{"formula": "aqueous conversion of [RuO2F3(H2O)]⁻ (distorted octahedral, triplet) to [RuO2F3]⁻ (trigonal bipyramidal, triplet)", "case": "equation balanced using liquid H2O", "xc": "LC-ωPBE-D3(BJ)/SMD//B3LYP-D4 with no outer waters", "remark": "not checked against measurements", "ΔG° at 25 °C [kJ mol⁻¹]": -17.7}
{"formula": "the aqueous conversion of [Co(NO2)(H2O)4]⁺ (octahedral, quartet, ligand bound by 2 O) to [Co(NO2)(H2O)5]⁺ (octahedral, quartet, ligand bound by 1 N)", "case": "balanced by liquid water; ligand, in any protonation state: nitrite", "xc": "ωB97M-V/SMD//B3LYP-D4 with 12 explicit outer waters and a learned potential's vibrations", "remark": "not checked against measurements; unsure by about 10 kJ/mol", "ΔG° at 25 °C [kJ mol⁻¹]": 6.0}
{"formula": "aqueous conversion of [Ti(C6H5O7)(OH)(H2O)2] (distorted octahedral, singlet, ligand bound by 1 alcohol O and 2 carboxyl O, protonated at carboxyl O) to [Ti(C6H6O7)(OH)2(H2O)] (octahedral, singlet, ligand bound by 1 alcohol O and 2 carboxyl O, protonated at carboxyl O ×2)", "case": "balanced by liquid water; ligand, in any protonation state: citrate", "xc": "r²SCAN-D4/SMD//B3LYP-D4 with no outer waters", "remark": "not checked against measurements", "ΔG° at 25 °C [kJ mol⁻¹]": 8.0}
{"formula": "aqueous conversion of [Hf(C6H4O2)(OH)3(H2O)]⁻ (distorted octahedral, singlet, ligand bound by 2 phenolic O) to [Hf(C6H4O2)(OH)3]⁻ (trigonal bipyramidal, singlet, ligand bound by 2 phenolic O)", "case": "balanced by liquid water; ligand, in any protonation state: catecholate", "xc": "r²SCAN-D4/SMD//B3LYP-D4 with no outer waters", "remark": "not checked against measurements", "ΔG° at 25 °C [kJ mol⁻¹]": 12.9}
{"formula": "aqueous conversion of [HfF(OH)(H2O)5]²⁺ (distorted pentagonal bipyramidal, singlet) to [HfF(OH)(H2O)4]²⁺ (octahedral, singlet)", "case": "equation balanced using liquid H2O", "xc": "r²SCAN-D4/SMD//B3LYP-D4 with no outer waters", "remark": "not checked against measurements", "ΔG° at 25 °C [kJ mol⁻¹]": 18.0}
{"formula": "the aqueous conversion of [Hg(C2H5NO2)(OH)]⁺ (distorted T-shaped, singlet, ligand bound by 1 amine N and 1 carboxyl O, protonated at carboxyl O) to [Hg(C2H5NO2)(OH)(H2O)]⁺ (T-shaped, singlet, ligand bound by 1 carboxyl O, protonated at amine N)", "case": "balanced by liquid water; ligand, in any protonation state: glycinate", "xc": "LC-ωPBE-D3(BJ)/SMD//B3LYP-D4 with no outer waters", "remark": "not checked against measurements", "ΔG° at 25 °C [kJ mol⁻¹]": 13.7}
{"formula": "aqueous conversion of [Fe(C2H6NO)(H2O)4]²⁺ (octahedral, sextet, ligand bound by 1 alcohol O and 1 amine N) to [Fe(C2H7NO)(OH)(H2O)4]²⁺ (octahedral, sextet, ligand bound by 1 alcohol O, protonated at amine N)", "case": "balanced by liquid water; ligand, in any protonation state: ethanolamine", "xc": "LC-ωPBE-D3(BJ)/SMD//B3LYP-D4 with no outer waters", "remark": "not checked against measurements", "ΔG° at 25 °C [kJ mol⁻¹]": 4.1}
{"formula": "aqueous conversion of [Pb(C2H4NO2)(H2O)3]⁺ (roughly square pyramidal, singlet, ligand bound by 1 amine N and 1 carboxyl O) to [Pb(C2H4NO2)(H2O)2]⁺ (seesaw, singlet, ligand bound by 1 amine N and 1 carboxyl O)", "case": "balanced by liquid water; ligand, in any protonation state: glycinate", "xc": "PBE0-D3(BJ)/SMD//B3LYP-D4 with no outer waters", "remark": "not checked against measurements", "ΔG° at 25 °C [kJ mol⁻¹]": -8.0}
{"formula": "the aqueous conversion of [Cu(C7H6N2)(OH)(H2O)4]⁺ (octahedral, doublet, ligand bound by 1 ring N, protonated at ring N) to [Cu(C7H6N2)(OH)(H2O)3]⁺ (square pyramidal, doublet, ligand bound by 1 ring N, protonated at ring N)", "case": "balanced by liquid water; ligand, in any protonation state: benzimidazole", "xc": "ωB97M-V/SMD//B3LYP-D4 with no outer waters", "remark": "not checked against measurements", "ΔG° at 25 °C [kJ mol⁻¹]": -3.0}
{"formula": "aqueous conversion of [Sn(C2H4NO2)(H2O)2]⁺ (distorted seesaw, singlet, ligand bound by 1 amine N and 1 carboxyl O) to [Sn(C2H5NO2)(OH)(H2O)2]⁺ (seesaw, singlet, ligand bound by 1 carboxyl O, protonated at amine N)", "case": "balanced by liquid water; ligand, in any protonation state: glycinate", "xc": "r²SCAN-D4/SMD//B3LYP-D4 with no outer waters", "remark": "not checked against measurements", "ΔG° at 25 °C [kJ mol⁻¹]": 4.1}
{"formula": "aqueous conversion of [WF5(H2O)] (octahedral, doublet) to [WF5(H2O)2] (pentagonal bipyramidal, doublet)", "case": "equation balanced using liquid H2O", "xc": "LC-ωPBE-D3(BJ)/SMD//B3LYP-D4 with no outer waters", "remark": "not checked against measurements", "ΔG° at 25 °C [kJ mol⁻¹]": 32.9}
{"formula": "aqueous conversion of [Cu(C3H2O4)(OH)(H2O)2]⁻ (square pyramidal, doublet, ligand bound by 2 carboxyl O) to [Cu(C3H2O4)(OH)(H2O)3]⁻ (square pyramidal, doublet, ligand bound by 1 carboxyl O)", "case": "balanced by liquid water; ligand, in any protonation state: malonate", "xc": "PBE0-D3(BJ)/SMD//B3LYP-D4 with no outer waters", "remark": "not checked against measurements", "ΔG° at 25 °C [kJ mol⁻¹]": 27.1}
{"formula": "aqueous conversion of [InF5(H2O)]²⁻ (octahedral, singlet) to [InF5]²⁻ (trigonal bipyramidal, singlet)", "case": "equation balanced using liquid H2O", "xc": "LC-ωPBE-D3(BJ)/SMD//B3LYP-D4 with no outer waters", "remark": "not checked against measurements", "ΔG° at 25 °C [kJ mol⁻¹]": -1.1}
{"formula": "aqueous conversion of [Nb(O2)2(OH)(H2O)3] (distorted dodecahedral, singlet, ligand bound by 4 O) to [Nb(HO2)(O2)(OH)2(H2O)] (pentagonal bipyramidal, singlet, ligand bound by 3 O and 1 OH, protonated at coordinated O)", "case": "balanced by liquid water; ligand, in any protonation state: peroxide", "xc": "r²SCAN-D4/SMD//B3LYP-D4 with no outer waters", "remark": "not checked against measurements", "ΔG° at 25 °C [kJ mol⁻¹]": -0.6}
{"formula": "the aqueous conversion of [Cu(NO3)(H2O)3] (tetrahedral, singlet, ligand bound by 1 O) to [Cu(NO3)(H2O)] (linear, singlet, ligand bound by 1 O)", "case": "balanced by liquid water; ligand, in any protonation state: nitrate", "xc": "PBE0-D3(BJ)/SMD//B3LYP-D4 with no outer waters", "remark": "not checked against measurements", "ΔG° at 25 °C [kJ mol⁻¹]": -10.6}
{"formula": "aqueous conversion of [Cu(P2O7)(H2O)4]²⁻ (octahedral, doublet, ligand bound by 2 phosphoryl O) to [Cu(HP2O7)(OH)(H2O)2]²⁻ (square pyramidal, doublet, ligand bound by 2 phosphoryl O, protonated at phosphoryl O)", "case": "balanced by liquid water; ligand, in any protonation state: pyrophosphate", "xc": "ωB97M-V/SMD//B3LYP-D4 with no outer waters", "remark": "not checked against measurements", "ΔG° at 25 °C [kJ mol⁻¹]": 9.5}
{"formula": "aqueous conversion of [Cu(C3H4N2)(H2O)2]⁺ (distorted T-shaped, singlet, ligand bound by 1 ring N, protonated at ring N) to [Cu(C3H4N2)(H2O)]⁺ (linear, singlet, ligand bound by 1 ring N, protonated at ring N)", "case": "balanced by liquid water; ligand, in any protonation state: imidazole", "xc": "PBE0-D3(BJ)/SMD//B3LYP-D4 with no outer waters", "remark": "not checked against measurements", "ΔG° at 25 °C [kJ mol⁻¹]": -5.2}
{"formula": "the aqueous conversion of [Ru(C6H5O2)(H2O)4]²⁺ (octahedral, doublet, ligand bound by 1 phenolic O and 1 phenolic OH, protonated at coordinated phenolic O) to [Ru(C6H6O2)(OH)(H2O)4]²⁺ (octahedral, doublet, ligand bound by 1 phenolic OH, protonated at coordinated phenolic O and phenolic O)", "case": "balanced by liquid water; ligand, in any protonation state: catecholate", "xc": "PBE0-D3(BJ)/SMD//B3LYP-D4 with no outer waters", "remark": "not checked against measurements", "ΔG° at 25 °C [kJ mol⁻¹]": 42.0}
{"formula": "the aqueous conversion of [Cu(C2H4NO2)(OH)(H2O)2] (square pyramidal, doublet, ligand bound by 1 amine N and 1 carboxyl O) to [Cu(C2H4NO2)(OH)(H2O)] (square planar, doublet, ligand bound by 1 amine N and 1 carboxyl O)", "case": "balanced by liquid water; ligand, in any protonation state: glycinate", "xc": "LC-ωPBE-D3(BJ)/SMD//B3LYP-D4 with no outer waters", "remark": "not checked against measurements", "ΔG° at 25 °C [kJ mol⁻¹]": -5.1}
{"formula": "aqueous conversion of [Pb(NH3)2(H2O)2]²⁺ (seesaw, singlet) to [Pb(NH3)2(H2O)3]²⁺ (square pyramidal, singlet)", "case": "equation balanced using liquid H2O", "xc": "ωB97M-V/SMD//B3LYP-D4 with 12 explicit outer waters and a learned potential's vibrations", "remark": "not checked against measurements; unsure by about 10 kJ/mol", "ΔG° at 25 °C [kJ mol⁻¹]": 3.0}
{"formula": "the aqueous conversion of [Ge(HO2)(OH)3(H2O)] (trigonal bipyramidal, singlet, ligand bound by 1 O, protonated at O) to [Ge(HO2)(OH)3] (tetrahedral, singlet, ligand bound by 1 O, protonated at O)", "case": "balanced by liquid water; ligand, in any protonation state: peroxide", "xc": "LC-ωPBE-D3(BJ)/SMD//B3LYP-D4 with no outer waters", "remark": "not checked against measurements", "ΔG° at 25 °C [kJ mol⁻¹]": -22.9}
{"formula": "aqueous conversion of [Pb(NH3)(H2O)5]²⁺ (distorted pentagonal pyramidal, singlet) to [Pb(NH3)(H2O)4]²⁺ (square pyramidal, singlet)", "case": "equation balanced using liquid H2O", "xc": "ωB97M-V/SMD//B3LYP-D4 with no outer waters", "remark": "not checked against measurements", "ΔG° at 25 °C [kJ mol⁻¹]": -3.9}
{"formula": "aqueous conversion of [WO(C2O4)(OH)2(H2O)] (distorted octahedral, singlet, ligand bound by 2 carboxyl O) to [WO(C2O4)(OH)2] (square pyramidal, singlet, ligand bound by 2 carboxyl O)", "case": "balanced by liquid water; ligand, in any protonation state: oxalate", "xc": "LC-ωPBE-D3(BJ)/SMD//B3LYP-D4 with no outer waters", "remark": "not checked against measurements", "ΔG° at 25 °C [kJ mol⁻¹]": 22.7}
{"formula": "aqueous conversion of [Ti(C2O4)(OH)(H2O)3]⁺ (distorted octahedral, singlet, ligand bound by 2 carboxyl O) to [TiO(C2HO4)(H2O)4]⁺ (octahedral, singlet, ligand bound by 1 carboxyl O, protonated at carboxyl O)", "case": "balanced by liquid water; ligand, in any protonation state: oxalate", "xc": "ωB97M-V/SMD//B3LYP-D4 with no outer waters", "remark": "not checked against measurements", "ΔG° at 25 °C [kJ mol⁻¹]": 8.5}
{"formula": "aqueous conversion of [SnF(H2O)3]⁺ (distorted seesaw, singlet) to [SnF(H2O)4]⁺ (square pyramidal, singlet)", "case": "equation balanced using liquid H2O", "xc": "LC-ωPBE-D3(BJ)/SMD//B3LYP-D4 with no outer waters", "remark": "not checked against measurements", "ΔG° at 25 °C [kJ mol⁻¹]": 11.9}
{"formula": "the aqueous conversion of [MnCl3(H2O)2]⁻ (trigonal bipyramidal, sextet) to [MnCl3(H2O)3]⁻ (octahedral, sextet)", "case": "balanced by liquid water", "xc": "LC-ωPBE-D3(BJ)/SMD//B3LYP-D4 with no outer waters", "remark": "not checked against measurements", "ΔG° at 25 °C [kJ mol⁻¹]": 19.3}
{"formula": "aqueous conversion of [Pb(C2H2N3)(H2O)3]⁺ (distorted seesaw, singlet, ligand bound by 1 ring N) to [Pb(C2H3N3)(OH)(H2O)]⁺ (trigonal pyramidal, singlet, ligand bound by 1 ring N, protonated at ring N)", "case": "balanced by liquid water; ligand, in any protonation state: 1,2,4-triazole", "xc": "ωB97M-V/SMD//B3LYP-D4 with no outer waters", "remark": "not checked against measurements", "ΔG° at 25 °C [kJ mol⁻¹]": 6.9}
{"formula": "aqueous conversion of [ScF(H2O)5]²⁺ (octahedral, singlet) to [ScF(H2O)6]²⁺ (pentagonal bipyramidal, singlet)", "case": "equation balanced using liquid H2O", "xc": "PBE0-D3(BJ)/SMD//B3LYP-D4 with no outer waters", "remark": "not checked against measurements", "ΔG° at 25 °C [kJ mol⁻¹]": 15.8}
{"formula": "aqueous conversion of [In(CH3N5)(OH)(H2O)4]²⁺ (octahedral, singlet, ligand bound by 1 ring N, protonated at ring N) to [In(CH3N5)(OH)(H2O)5]²⁺ (pentagonal bipyramidal, singlet, ligand bound by 1 ring N, protonated at ring N)", "case": "balanced by liquid water; ligand, in any protonation state: 5-aminotetrazolate", "xc": "ωB97M-V/SMD//B3LYP-D4 with 12 explicit outer waters and a learned potential's vibrations", "remark": "not checked against measurements; unsure by about 10 kJ/mol", "ΔG° at 25 °C [kJ mol⁻¹]": 29.0}
{"formula": "aqueous conversion of [Ni(C4H3O6)(H2O)3]⁻ (octahedral, triplet, ligand bound by 1 alcohol O and 2 carboxyl O, protonated at alcohol O) to [Ni(C4H4O6)(OH)(H2O)2]⁻ (octahedral, triplet, ligand bound by 1 alcohol OH and 2 carboxyl O, protonated at alcohol O and coordinated alcohol O)", "case": "balanced by liquid water; ligand, in any protonation state: L-tartrate", "xc": "r²SCAN-D4/SMD//B3LYP-D4 with no outer waters", "remark": "not checked against measurements", "ΔG° at 25 °C [kJ mol⁻¹]": 10.3}
{"formula": "aqueous conversion of [TaO(C6H4O2)(OH)2(H2O)]⁻ (distorted octahedral, singlet, ligand bound by 2 phenolic O) to [Ta(C6H4O2)(OH)4]⁻ (octahedral, singlet, ligand bound by 2 phenolic O)", "case": "balanced by liquid water; ligand, in any protonation state: catecholate", "xc": "ωB97M-V/SMD//B3LYP-D4 with no outer waters", "remark": "not checked against measurements", "ΔG° at 25 °C [kJ mol⁻¹]": -3.0}
{"formula": "the aqueous conversion of [Sb(H2SiO4)(OH)2(H2O)]⁻ (seesaw, singlet, ligand bound by 1 O, protonated at O ×2) to [Sb(H3SiO4)(OH)3]⁻ (seesaw, singlet, ligand bound by 1 O, protonated at O ×3)", "case": "balanced by liquid water; ligand, in any protonation state: silicate", "xc": "LC-ωPBE-D3(BJ)/SMD//B3LYP-D4 with no outer waters", "remark": "not checked against measurements", "ΔG° at 25 °C [kJ mol⁻¹]": -5.2}